First-principles data

With transition-state theory on r2SCAN+rVV10 (no better than guessing on published processes), we obtain for the initial uptake of bis(cyclopentadienyl)ruthenium after the inhibitor acetic acid (100 Pa; a full layer wherever it stays) on bare TiN(100) versus amorphous Si3N4 with 4.3 NH2 and 4.3 NH per nm² (precursor at 10 Pa) (remark: this method missed its lab check on sticking probabilities; first steps on ideal surfaces, not a film's selectivity; one patch of a glass that a learned potential made; the limits are for a further step that takes 1 s or no time; the slab has a lower form; this approach missed its lab check on selectivity; uptake on TiN(100) may be too low) a lower limit of log10 of the uptake rate on TiN(100) over that on Si₃N₄ at 150 °C of -10.0, a lower limit of log10 of the uptake rate on TiN(100) over that on Si₃N₄ at 250 °C of -8.1, a lower limit of log10 of the uptake rate on TiN(100) over that on Si₃N₄ at 350 °C of -6.6, a log10(r_TiN(100)/r_Si₃N₄) upper bound (150 °C) of -5.0, a log10(r_TiN(100)/r_Si₃N₄) upper bound (250 °C) of -3.8 and a log10(r_TiN(100)/r_Si₃N₄) upper bound (350 °C) of -3.1.